First-principles data

Crystal, Symmetry, Case, Method, Remark, Result
IrAl, Pm-3m, "randomly placed interstitial N atoms, 11.8 per 100 lattice sites, begun on the site that a learned potential chose", r2SCAN on PBEsol geometries, the interstitials may not be on their most stable site; many interstitials left their starting site, change in energy per interstitial (if begun instead on the site that a DFT search chose) 0.05 eV
CoSi2, Fm-3m, "randomly placed interstitial C atoms, 12.1 per 100 lattice sites, begun on the site that a learned potential chose", r2SCAN on PBEsol geometries, "the interstitials may not be on their most stable site; the lattice partly rebuilt itself on relaxing; a cell changed shape, which a film might not allow; not fully relaxed", "change in energy per interstitial (if begun instead near sites of Co, with those atoms pushed between the sites) 0.20 eV; change in energy per interstitial (if begun instead on the site that a DFT search chose) -0.21 eV"